Simulation summary

LDA run on As2Te3 in P-1, substitutional silicon on the arsenic site (Si_As), substitution level 1/18 finished: substitution energy = 0.3 eV